Simulation summary

When monoclinic In₂Au₂CuCo (C2/m, no. 12) is calculated with vdW-DF-cx (remark: doubtful: it includes the strain energy of another functional's geometry), the energy of mixing from CuAuIn and CoAuIn in the Imma structure is -34.37 meV/atom.